Q: What does DFT (r2SCAN) give for ordered Zr4.5Ti0.5In [P4/mmm]?
A: The quadrupole coupling size (In) is 48.1 MHz and the highest NQR line (In) is 8.01 MHz.

Q: What does r2SCAN+U+rVV10 give for Cs2WI2Cl4 [I4/mmm]?
A: The quadrupole coupling size (Cl) is 22.7 MHz and the highest NQR line (Cl) is 11.9 MHz.

Task: estimate the DFT (r2SCAN) result for V-phase Sc2AlSi2.
Answer: quadrupole coupling size (Al) 1.34 MHz, highest NQR line (Al) 0.401 MHz, field gradient Vzz (Si) -2.82 ×10²¹ V/m² and field gradient's asymmetry (Si) 0.23

Task: estimate the DFT (r2SCAN) result for Cs2RbNpO5 [Immm].
Answer: quadrupole coupling size (Rb) 24.1 MHz, highest NQR line (Rb) 12.1 MHz, field gradient Vzz (Np) -45.1 ×10²¹ V/m² and field gradient's asymmetry (Np) 0.08

Q: What does DFT (r2SCAN) give for Hf2ZrGe [Cmcm]?
A: The quadrupole coupling size (Zr) is 31.8 MHz, the highest NQR line (Zr) is 9.52 MHz, the field gradient Vzz (Ge) is 2.77 ×10²¹ V/m², the field gradient's asymmetry (Ge) is 0.40, the quadrupole coupling size (Ge) is 13.1 MHz and the highest NQR line (Ge) is 2.16 MHz.

Q: What does r2SCAN+rVV10 give for C14H10F3NO [P-1]?
A: The quadrupole coupling size (N) is 3.54 MHz and the highest NQR line (N) is 2.87 MHz.

Task: estimate the r2SCAN+rVV10 result for C18H30Cl2O2P2PtS2 [P-1].
Answer: quadrupole coupling size (Cl) 41.9 MHz and highest NQR line (Cl) 21.0 MHz

Task: estimate the r2SCAN+rVV10 result for CaLa2Te4 [Cmcm].
Answer: quadrupole coupling size (La) 12.9 MHz and highest NQR line (La) 2.75 MHz

Q: What does r2SCAN+U give for KNaWF6 [P-31c]?
A: The quadrupole coupling size (Na) is 0.971 MHz, the highest NQR line (Na) is 0.486 MHz, the field gradient Vzz (W) is 39.7 ×10²¹ V/m², the field gradient's asymmetry (W) is 0.00, the field gradient Vzz (F) is 7.95 ×10²¹ V/m² and the field gradient's asymmetry (F) is 0.43.

Task: estimate the DFT (r2SCAN) result for Ba2Au4Zn3Bi [P-4m2].
Answer: quadrupole coupling size (Bi) 303 MHz and highest NQR line (Bi) 50.5 MHz

Q: What does DFT (r2SCAN) give for BaVOF5 [Pbcm]?
A: The quadrupole coupling size (V) is 9.47 MHz, the highest NQR line (V) is 2.03 MHz, the field gradient Vzz (O) is -3.70 ×10²¹ V/m², the field gradient's asymmetry (O) is 0.07, the quadrupole coupling size (O) is 2.29 MHz and the highest NQR line (O) is 0.687 MHz.

Q: What does r2SCAN+rVV10 give for CuInSn2Se5 [Cmc21]?
A: The quadrupole coupling size (In) is 132 MHz and the highest NQR line (In) is 21.9 MHz.

Task: estimate the DFT (r2SCAN) result for BaIn2Al [Cmcm].
Answer: quadrupole coupling size (In) 108 MHz, highest NQR line (In) 18.0 MHz, field gradient Vzz (Al) -0.67 ×10²¹ V/m², field gradient's asymmetry (Al) 0.06, quadrupole coupling size (Al) 2.37 MHz and highest NQR line (Al) 0.712 MHz

Q: What does r2SCAN+U+rVV10 give for MnGe2F6 [C2/c]?
A: The quadrupole coupling size (Ge) is 90.5 MHz and the highest NQR line (Ge) is 15.1 MHz.

Q: What does r2SCAN+rVV10 give for KNa2BiBr6 [R3]?
A: The quadrupole coupling size (Bi) is 19.4 MHz and the highest NQR line (Bi) is 3.23 MHz.

Q: What does DFT (r2SCAN) give for ZnGeP [C2/m]?
A: The quadrupole coupling size (Ge) is 26.1 MHz, the highest NQR line (Ge) is 4.03 MHz, the field gradient Vzz (P) is -7.24 ×10²¹ V/m² and the field gradient's asymmetry (P) is 0.92.

Task: estimate the DFT (r2SCAN) result for Ba3ZrNb4O15 [P4bm].
Answer: quadrupole coupling size (Nb) 71.9 MHz and highest NQR line (Nb) 12.0 MHz

Q: What does r2SCAN+rVV10 give for CaLaCuSe3 [Pnma]?
A: The quadrupole coupling size (La) is 20.5 MHz, the highest NQR line (La) is 4.31 MHz, the field gradient Vzz (Cu) is 1.49 ×10²¹ V/m², the field gradient's asymmetry (Cu) is 0.20, the quadrupole coupling size (Cu) is 7.91 MHz and the highest NQR line (Cu) is 3.98 MHz.

Task: estimate the DFT (r2SCAN) result for BaNiIrAs2 [I-4m2].
Answer: quadrupole coupling size (Ni) 10.2 MHz, highest NQR line (Ni) 5.11 MHz, field gradient Vzz (As) -1.92 ×10²¹ V/m², field gradient's asymmetry (As) 0.47, quadrupole coupling size (As) 14.4 MHz and highest NQR line (As) 7.47 MHz

Task: estimate the DFT (r2SCAN) result for Pd4CuBi [C2/m].
Answer: quadrupole coupling size (Bi) 138 MHz and highest NQR line (Bi) 21.5 MHz

Q: What does DFT (r2SCAN) give for W3MoAl [C2/m]?
A: The quadrupole coupling size (Al) is 2.56 MHz and the highest NQR line (Al) is 0.762 MHz.

Q: What does DFT (r2SCAN) give for Hf2Nb2Al3 [P6/mmm]?
A: The quadrupole coupling size (Nb) is 61.2 MHz, the highest NQR line (Nb) is 10.2 MHz, the field gradient Vzz (Al) is -1.21 ×10²¹ V/m², the field gradient's asymmetry (Al) is 0.38, the quadrupole coupling size (Al) is 4.28 MHz and the highest NQR line (Al) is 1.25 MHz.

Q: What does DFT (r2SCAN) give for Ba2LuO4 [I4/mmm]?
A: The quadrupole coupling size (Lu) is 1164 MHz and the highest NQR line (Lu) is 249 MHz.

Task: estimate the DFT (r2SCAN) result for Zn4B6O12Se [I-43m].
Answer: quadrupole coupling size (B) 0.136 MHz, highest NQR line (B) 0.068 MHz, field gradient Vzz (O) -9.63 ×10²¹ V/m², field gradient's asymmetry (O) 0.85, quadrupole coupling size (O) 5.96 MHz and highest NQR line (O) 1.62 MHz

Task: estimate the DFT (r2SCAN) result for NbV2Au2 [I4/mmm].
Answer: quadrupole coupling size (V) 0.700 MHz and highest NQR line (V) 0.148 MHz

Q: What does DFT (r2SCAN) give for ScNiAs [Pnma]?
A: The quadrupole coupling size (Ni) is 5.54 MHz, the highest NQR line (Ni) is 2.98 MHz, the field gradient Vzz (As) is 8.47 ×10²¹ V/m², the field gradient's asymmetry (As) is 0.34, the quadrupole coupling size (As) is 63.7 MHz and the highest NQR line (As) is 32.5 MHz.

Q: What does r2SCAN+rVV10 give for RbSrCdCl5 [C2/c]?
A: The quadrupole coupling size (Sr) is 45.7 MHz, the highest NQR line (Sr) is 7.61 MHz, the field gradient Vzz (Cd) is 4.21 ×10²¹ V/m² and the field gradient's asymmetry (Cd) is 0.74.

Task: estimate the r2SCAN+U result for SnVSbO6 [P-31c].
Answer: quadrupole coupling size (O) 6.21 MHz and highest NQR line (O) 1.67 MHz

Task: estimate the DFT (r2SCAN) result for InSb2O4Cl [P4/mmm].
Answer: quadrupole coupling size (Sb) 268 MHz, highest NQR line (Sb) 80.4 MHz, field gradient Vzz (O) -4.81 ×10²¹ V/m², field gradient's asymmetry (O) 0.92, quadrupole coupling size (O) 2.98 MHz and highest NQR line (O) 0.798 MHz

Task: estimate the DFT (r2SCAN) result for NbAu2Zn [P4/mmm].
Answer: quadrupole coupling size (Zn) 0.623 MHz and highest NQR line (Zn) 0.187 MHz

Q: What does DFT (r2SCAN) give for CaPdSn2 [P2_1/m]?
A: The quadrupole coupling size (Pd) is 72.1 MHz and the highest NQR line (Pd) is 21.6 MHz.

Task: estimate the DFT (r2SCAN) result for K2CrF8 [C2/m].
Answer: quadrupole coupling size (Cr) 36.3 MHz and highest NQR line (Cr) 18.2 MHz